Task: estimate the LDA on r²SCAN+rVV10 geometries result for a free-standing (001) film of 6 cation layers cut from polar orthorhombic (Pca21) HfO2 (polar axis c, 1×2 cell, with 2 × (OH⁻ added on the positive face and H⁺ added on the negative face), doped with 1 Nb for Hf and 1 N for O per 52 Å² cell, dopants in the outermost cation layer at the polarization's positive face) (remark: the same calculation in r2SCAN+rVV10 missed its lab check; includes a lasting rearrangement of the host).
Answer: segregation energy from the film's middle (negative if favorable) -1.090 eV per Nb

Q: What does LAK on r²SCAN geometries give for SiGe (F-43m) with Sn on 3.12% of the Ge sites (7.3×10²⁰ cm⁻³) (ordered alloy, periodic array of neutral dopants, at the undoped r2SCAN lattice, no spin-orbit coupling) (remark: not checked against measurements)?
A: The conduction valley offset ΔE_L from the band edge (undoped host) is 0.451 eV and the change from undoped to doped in the band-edge-referenced energy of the L conduction valley is 0.020 eV.

Task: estimate the r²SCAN with semicore states result for an O atom (bonded to 1 In, 1 Ga and 1 Zn at 1.82 to 2.25 Å) in amorphous In-Ga-Zn oxide (In:Ga:Zn = 1:1:2) (defect-free, quenched sample 5) (remark: such values missed their lab check; a learned potential made the glass).
Answer: C_Q(¹⁷O) 5.57 MHz

Q: What does r²SCAN give for the C–K complex (C(Si)–Kᵢ) in quartz (SiO₂) (P3₂21, no. 154) (defect charge of +1) (remark: such values missed their lab check)?
A: The O 1s binding-energy shift from the defect-free crystal in the initial-state approximation (average of 2 atoms 1.3 Å from the defect center) is 1.56 eV, the defect-induced change in the 1s binding energy of one oxygen atom 2.4 Å from the center of the defect (initial-state model, relative to the perfect crystal) is 1.39 eV, the defect-induced change in the 1s binding energy of one oxygen atom 2.6 Å from the center of the defect (initial-state model, relative to the perfect crystal) is 1.35 eV, the defect-induced change in the 2p binding energy of one silicon atom 2.6 Å from the center of the defect (initial-state model, relative to the perfect crystal) is 1.38 eV, the defect-induced change in the 2p binding energy of one silicon atom 2.8 Å from the center of the defect (initial-state model, relative to the perfect crystal) is 1.20 eV and the defect-induced change in the 1s binding energy of one oxygen atom 3.0 Å from the center of the defect (initial-state model, relative to the perfect crystal) is 1.25 eV.

Task: estimate the scalar-relativistic LDA result for an isolated pair of neutral Y and Ba atoms (lowest electronic state found, classical scattering by the repulsive part of the potential, by centre-of-mass energy) (remark: not checked against measurements).
Answer: momentum-transfer cross section at 100 eV 5.85 Å², momentum-transfer cross section at 300 eV 3.59 Å², momentum-transfer cross section at 1000 eV 1.91 Å² and momentum-transfer cross section at 3000 eV 1.02 Å²

Task: estimate the HSE result for the O–O complex (Oᵢ–Oᵢ) in monoclinic Ga₂O₃ (charge +1, spin 1/2, about C1 symmetry, nucleus: Ga with 6 O at 1.91 to 2.04 Å, 2.02 Å from the atom with the most spin) (remark: this charge is never the stable one; the isotropic part lacks core polarization).
Answer: ⁶⁹Ga A-tensor eigenvalue of least magnitude -28.6 MHz, intermediate-magnitude principal value of the ⁶⁹Ga hyperfine tensor -33.1 MHz and gallium-69 hyperfine parameter along the principal axis of strongest coupling -33.7 MHz

Q: What does LAK on r²SCAN geometries give for an O atom (neighbours Zn at 1.92 Å (which has 4 O), Zn at 1.99 Å (3 O), Zn at 1.99 Å (5 O), Zn at 2.04 Å (4 O); 2.59 Å from the defect) at interstitial H (charge -1; as H on metal; nearest metals Zn at 1.7 Å, Zn at 1.7 Å, Zn at 2.6 Å, Ga at 2.6 Å and Zn at 3.4 Å) in amorphous ternary oxide containing gallium and zinc in a mole ratio of 1 to 2 (remark: such values missed their lab check; a learned potential made the glass; usually not the lowest form at this charge)?
A: The C_Q(¹⁷O) is 2.77 MHz and the electric-field-gradient (EFG) asymmetry η is 0.46.

Q: What does r²SCAN give for GaN (wurtzite), Sc content 33.3% of all cation sites, adjacent basal planes filled in turn by Sc (Ga₃₂Sc₁₆N₄₈ supercell, zero stress) (remark: not checked against measurements)?
A: The piezoelectric coupling coefficient k_t^2 is 2.7 %.

Task: estimate the r²SCAN ΔSCF on r²SCAN+rVV10 geometries result for a surface Si atom (bonded to 3 N, and to C of the adsorbate; 0.1 Å below the adsorbate-free surface's top heavy atom) beside reacted CH4 (split into CH3 (on Si) and H (on N)) on clean β-Si₃N₄(0001) slab (adsorbate coverage of 0.67 per nm²) (remark: its lab check passed, but had no case like this; the surface is metastable, as it has a lower form; other products may be lower).
Answer: binding energy E_b of the silicon 2p3/2 level with respect to the vacuum level of the surface without adsorbates (calibrated to one measured line) 105.92 eV, Si 2p3/2 binding energy shift relative to the substrate peak -0.89 eV, Si 2p3/2 initial-state shift vs. the substrate line -0.99 eV and final-state (screening) contribution to the Si 2p3/2 binding energy shift from the substrate line 0.10 eV

Q: What does HSE give for the B–F complex (BC–FC) in 4H-SiC (4H polytype, charge +1, spin 1/2, on the quasi-cubic site of C and the quasi-cubic site of C, about C1 symmetry, nucleus: F with 2 Si at 1.84 to 1.86 Å, part of the defect, 2.54 Å from the atom with the most spin) (remark: this charge is never the stable one; in a test radical the isotropic part was over 25% off the all-electron value)?
A: The ¹⁹F isotropic hyperfine interaction A_iso is 1514 MHz and the anisotropic hf coupling A_aniso of ¹⁹F (A∥ = A_iso + 2A_aniso) is 57.9 MHz.

Task: estimate the optB88-vdW//r²SCAN+rVV10 result for a full inhibitor layer of acetylacetone (enol) (bound by Hacac + OH* → C5H7O2* + H2O) on Cu2O(100) with 5.6 bridging OH per nm² (a model of copper's native oxide) (1.43 nm² cell, 2.8 molecules per nm²) (remark: r2SCAN+rVV10 missed its lab check on layers' densities and losses).
Answer: mean ΔE_rxn per molecule -0.40 eV and energy change on re-adsorption of the most loosely bound inhibitor molecule -0.53 eV

Task: estimate the DD-RSH-CAM result for an As atom occupying a Ta lattice site (AsTa) in B-Ta₂O₅.
Answer: (1+/0) charge transition level above the VBM 1.82 eV, (1+/0) charge transition level below the CBM 3.83 eV, (0/2-) charge transition level above the VBM 3.66 eV and (0/2-) charge transition level below the CBM 1.99 eV

Q: What does ωB97X-D3(BJ) give for the product complex of the gas-phase abstraction RuF5 + SiCl3 → RuF4 + SiCl3F (quintet)?
A: The entropy difference ΔS vs. free reactants (298 K, 1 bar) is -153.1 J/(mol K), the Ru–Cl bond length (additional bond between the reactants) is 2.71 Å, the MBO of the extra Ru–Cl bond between the two reactants is 0.35, the sum of Hirshfeld atomic charges Σq over the fragment from reactant 1 is -0.34 e and the fragment spin population of reactant 1 is 3.88.

Task: estimate the LAK on r²SCAN geometries result for a Zn atom (bonded to 4 O; to 5 O without the defect; 2.26 Å from the defect) at an O vacancy holding one H (charge +1; as H on metal; the missing O was bonded to 2 In and 1 Zn; nearest metals In at 2.1 Å, In at 2.1 Å, Zn at 2.3 Å, Ga at 2.9 Å and Zn at 3.1 Å) in amorphous InGaZnO4 (remark: such values missed their lab check; a learned potential made the glass; the structure isn't a minimum in HSE06).
Answer: ⁶⁷Zn NMR quadrupolar coupling parameter C_Q -20.8 MHz

Task: estimate the rev-vdW-DF2 on r²SCAN+rVV10 geometries result for the reaction Si-C + H2 → Si-H + H-C of one molecule with one Si-C bond in amorphous SiOCN with 11% H (modelled as Si40O40N18C10H14) (at one 1.98 Å bond picked for a low transition state, with the attacked Si bonded to 2 O, 1 N and 1 C, and the leaving C to 2 H and 2 Si at angles of 97°, 109° and 140° to the bond) (remark: the same calculation in r2SCAN+rVV10 missed its lab check on reaction energies; the glass is a bond-switching model).
Answer: E(product) − E(empty glass) − E(free molecule) -1.56 eV

Q: What does rev-vdW-DF2 give for CHC* on O-precovered Ir(211), 5.5 O nm⁻² (A = 1.09 nm²)?
A: The Bader charge on the adsorbate (net) is -0.41 e, the work function change upon adsorption, ΔΦ is -0.04 eV and the highest harmonic vibrational frequency of the adsorbate is 3013 cm-1.

Q: What does ωB97X-D3(BJ) give for the gas-phase oxygen atom transfer (OAT) reaction of MoO₃ with CO forming MoO₂ and CO₂?
A: The transition-state entropy at 298 K and 1 bar (relative to the separated reactants, singlet path) is -147.9 J/(mol K) and the zero-point contribution to the transition-state enthalpy (relative to the separated reactants, singlet path) is 6.6 kJ/mol.

Task: estimate the r²SCAN+rVV10 result for AlN(10-10), with one OH on each top Al and one H on each top N, after adsorbing 2.2 HF per nm² (0.93 nm² cell) (remark: a rebuilt layer, which a real surface needn't reach; the starting surface has a lower form).
Answer: mean net atomic charge (Bader) of added F with 1 Al neighbors -0.90 e and mean bonded F-Al interatomic distance, added F attached to 1 Al 1.735 Å

Task: estimate the HSE result for a C atom (bonded to 1 H at 1.09 Å and 2 C at 1.53 Å; 0.7 Å from the defect's centre; 0.7 Å into the 4H-SiC from the interface at the Si face (0001) of 4H-SiC) at a regular C-C bond with added H (charge 0; spin moment 1 μB; 1.0 Å into the 4H-SiC from the interface at the Si face (0001) of 4H-SiC) in a stack of SiO2 on the polar faces of 4H-SiC (model 4) (remark: one small model of the interface; the passivant doesn't stay bonded at the defect; the named bond stays whole, and another breaks).
Answer: q_C (IAO, ground state) -0.22 e

Q: What does GGA-PBEsol give for the band of the skeletal bend at Al bonded to six O (mixed with the antisymmetric Al-O stretch of O bonded to two Al and Hf; skeletal bend at Hf bonded to six O; one mode per cell) at the reacting site after the step O-H* + Hf(OMe)4 → O-Hf(OMe)3* + MeOH on hydroxylated α-Al2O3(0001), with 15.3 bridging OH per nm² (1.4 nm² cell) (remark: not checked against measurements; the product may have lower forms; less sure, as it couples to atoms that were held)?
A: The integrated IR absorption intensity per cell, polarised along the surface normal is 42 km/mol.

Task: estimate the RPBE//r²SCAN+rVV10 result for the reaction 1/2 Cl2(g) → Cl(surface) on Cl-covered InP(110) at a coverage of 2.7 Cl atoms/nm², starting from the clean surface (cell area 1.47 nm²) (remark: r2SCAN+rVV10 missed its lab check on metals; a rebuilt layer, which a real surface needn't reach).
Answer: average reaction energy from zero to this coverage -1.45 eV and mean reaction energy between 1.4 nm⁻² and this coverage -1.59 eV

Task: estimate the rev-vdW-DF2 result for the reaction CNH* → NH* + C* on Sc/Si-terminated ScSi(010) (axes c < a < b) (remark: not checked against measurements; the program warned about an electronic state).
Answer: energy change of the surface reaction, each species adsorbed on its own 0.36 eV

Q: What does ωB97M(2)//PBE0-D3(BJ) give for gaseous Cr(CO)4?
A: The energy of the quintet relative to the singlet is 136.2 kJ/mol.

Q: What does r²SCAN+rVV10 give for a coherently strained V film on fcc-Co(100) (3 monolayers)?
A: The surface work function is 5.01 eV, the nearest-neighbour distance between first-layer atoms and substrate Co atoms is 2.64 Å, the first-layer Bader charge per atom is 0.32 e, the absolute value of the Hirshfeld-projected spin moment per atom, top layer is 0.30 μB and the d-band center (ε_d) of the topmost layer relative to E_F is 0.75 eV.

Q: What does ωB97M-V/SMD//B3LYP-D4 give for Si(OH)₂F-F + H₃O⁺(aq) (acid hydrolysis, Si–F cleavage) (1 M etchant, 3 more waters treated explicitly, associative channel) (remark: this method missed its lab check; probably too high, as the hydronium must stay beside the bond)?
A: The electronic energy of the product complex relative to the isolated reactants is -2.0 kJ/mol.

Q: What does r²SCAN+rVV10 give for polar orthorhombic HfO₂ (space group 29) with cation-site Gd at 12.5% and compensating O vacancies on 3.12% of the O sublattice (stress-free, Hf₂₈Gd₄O₆₂ SQS supercell, one configuration)?
A: The one third of the trace of the static dielectric tensor at fixed strain is 22.1, the low-frequency dielectric constant along [100], the long axis, at constant strain is 19.4, the strain-clamped static dielectric constant ε_bb is 22.3 and the ε_cc(0) at fixed strain, c being the polar axis is 24.6.

Q: What does transition-state theory with Eckart tunneling on r²SCAN-D4//ωB97X-D3(BJ) give for the gas-phase reaction MoO2Br2 + SiCl(OSiH3)3 → MoO2BrCl + SiBr(OSiH3)3 (second reactant: a molecular model of a chloride; surface modeled: silica) (remark: not checked against measurements)?
A: The log10 k_HPL at 100 °C (k in cm³/molecule/s) is -34.6, the log10 k_HPL at 200 °C (k in cm³/molecule/s) is -31.0, the log10 k_HPL at 300 °C (k in cm³/molecule/s) is -28.6 and the log10 k_HPL at 400 °C (k in cm³/molecule/s) is -26.8.

Task: estimate the r²SCAN result for Mg on Ga's site with added H near the interface of amorphous SiO₂ on amorphous InGaZnO₄ (model 2) (3.9 Å into the a-InGaZnO₄ from interface 1) (remark: one site in one model; not checked against measurements).
Answer: binding energy (positive if bound) relative to interstitial H 5.0 Å into the amorphous InGaZnO₄, Fermi level at the VBM of amorphous InGaZnO₄ -0.10 eV, E_b(H) referenced to H interstitial 5.0 Å inside a-InGaZnO₄, bound > 0, E_F = midgap of a-InGaZnO₄ 0.71 eV and H dissociation energy to interstitial H 5.0 Å into a-InGaZnO₄, E_F at the CBM of a-InGaZnO₄ 0.71 eV

Task: estimate the scalar-relativistic LDA result for the iron–silver neutral-atom pair in isolation (lowest-energy state found, zero impact parameter, as a function of c.m. collision energy) (remark: not checked against measurements).
Answer: distance of closest approach at 1 eV 1.820 Å, distance of closest approach at 3 eV 1.721 Å, distance of closest approach at 10 eV 1.536 Å, distance of closest approach at 30 eV 1.310 Å, distance of closest approach at 100 eV 1.049 Å and distance of closest approach at 300 eV 0.817 Å

Task: estimate the HSE06 on r²SCAN+rVV10 geometries result for antipolar orthorhombic (Pbca) ZrO2 with Lu on 18.8% of the cation sites and compensating vacancies on 4.69% of the O sites (stress-free, one quasi-random Zr26Lu6O61 cell) (remark: not checked against measurements; a more distorted form of the stress-free antipolar phase is lower).
Answer: computed bandgap (counting any defect levels) 5.16 eV

Q: What does r²SCAN+rVV10//rev-vdW-DF2 give for N₂H₄* + O* → NH₂NH* + OH* on Mo(111) (remark: not checked against measurements)?
A: The energy change of the surface reaction, each species adsorbed on its own is -0.64 eV.

Task: estimate the r²SCAN result for the (302)[010] STGB in rutile TiO₂ (remark: may depend on the cell's size; a lower structure may exist; the boundary is a wide layer).
Answer: largest interstitial site radius, taken to the nearest atomic centre rather than the atom's surface 2.30 Å